crystal  symmetry  case  functional  e²qQ/h (⁹¹Zr) [MHz]  spin-up minus spin-down electron count in the atom's Voronoi cell [electrons]
monoclinic ZrO2  P21/c  N on O's site next to N on O's site, charge +1, spin 1/2, on the O site with 3 Zr at a mean 2.09 Å and the O site with 3 Zr at a mean 2.09 Å, about C1 symmetry, nucleus: Zr with 6 O at 2.06 to 2.29 Å and 1 N at 2.21 Å, 2.21 Å from the atom with the most spin  r2SCAN on HSE06 geometries  20.6  0.008